Computed values

Formula & Space group & System & Theory & Remark & Result \\
\hline
BaAuSb & I41md & - & GGA-PBEsol & - & density of states within about 0.4 eV of the Fermi energy 0.327 states/eV per atom \\
ZrSc$_7$Sn$_4$ & I-42m & - & HSE & - & E$_f$ -0.66 eV atom⁻¹ \\
Y$_2$PtIn & P4/mmm & - & GGA-PBEsol & - & bulk elastic modulus 83 GPa \\
HfWNbC3 & I4mm & - & HSE & - & volume 11.1 Å3/atom \\
Pd$_2$In$_3$ & P-3m1 & under uniaxial strain of +1% in the [11-20] direction & GGA-PBEsol & doubtful: the k-mesh, or the interpolation on it, may be too coarse; without LO-TO splitting & highest phonon wavenumber at q = 0 (without LO–TO splitting) 181 cm⁻¹ \\
Na$_2$AuPO$_4$ & I-42m & cell parameters taken from Na$_2$AgPO$_4$ & r²SCAN & - & average nearest-neighbor distance ⟨d$_{NN}$⟩ 1.828 Å; mean Au-site bond distance (CN = 4) 2.384 Å \\
Ca$_2$Zr$_3$O$_8$ & C2/m & - & PBE0 & - & volume 14.3 Å3/atom \\
BaHN & I4mm & - & HSE & - & calculated VBM–CBM gap 2.67 eV \\
ordered LaCl$_{1.5}$I$_{1.5}$ & P-6 & - & GGA-PBEsol & - & calculated smallest direct gap 2.667 eV \\
ordered ZrTiGe$_{0.5}$Si$_{0.5}$ & P4mm & biaxial ε$_∥$ = -1%, (001) plane & HISS & - & calculated VBM–CBM gap 0.00 eV \\
LaYV2O8 & I-4m2 & - & LDA+U & - & calculated VBM–CBM gap 3.07 eV \\
Mn2N & P63/mmc & +1.2% biaxial strain in the (0001) plane & r²SCAN & - & volume 8.7 Å3/atom \\